Computed values

Compound  Symmetry  System  Functional  Result  observed
hexagonal NaMg5  P-62m, no. 189  -  PET-OMAD-S (machine-learned potential)  formation energy per atom 0.05 eV per atom  -
rock-salt ZrC  -  at 3 gigapascals  PET-OMAD-S (machine-learned potential)  bulk modulus B0 229 GPa  ZrC (Fm-3m) at ambient pressure: bulk modulus 209 GPa (ultrasonic)
CSi3  P3m1  -  GFN1-xTB (tight binding)  V/N 16.3 Å3/atom  -
AlB2-type ScB2  -  under biaxial strain of -1.6% in the (10-10) plane  r²SCAN  electron-phonon coupling strength λ 0.308; electronic mean free path ℓ at room temperature 14.72 nm  -